DFT results

Ca2Ba2As2O (I4/mmm) was studied in r2SCAN+rVV10, where its D_calc equals 4.65 g/cm³, its formation energy with respect to competing phases equals -70 meV/atom and its cohesion energy equals 4.55 eV per atom.